r2SCAN+rVV10 gives Cs8Mg3Cd9Te4S12 (Pc) a crystallographic density Dx of 4.53 g cm⁻³, an energy above the convex hull of competing phases of 35 meV per atom and an atomisation energy per atom of 3.09 eV per atom.